Within LAK, ordered CaCd₀.₅Hg₀.₅Ge (P4̄m2) (remark: doubtful: it includes the strain energy of another functional's geometry) is found to have a mixing energy relative to CaHgGe and CaCdGe in the P4/nmm structure of -2.629 meV/atom.